Simulation summary

[MACE-MPA-0 (machine-learned potential)] ScZr7 (space group #71): K_0 = 81 GPa
[PET-OMat-S (machine-learned potential)] As6WO12 (space group #148): elastic tensor component C44 = 5.06 GPa, ν_VRH = 0.123, polycrystalline P-wave velocity = 1.604 km/s, isotropic aggregate V_S = 1.051 km/s, Debye characteristic temperature from elastic data = 131.3 K
[LAK] Ba2AgIn2O6 (space group #12): near-Fermi-level density of states (DOS, window half-width ≈ 0.4 eV) = 0.213 states/eV per atom
[vdW-DF3-opt2] Ca2Ti2O5 (space group #123), at the lattice parameters of Sr2Ti2O5: near-Fermi-level density of states (DOS, window half-width ≈ 0.2 eV) = 0.431 states/eV per atom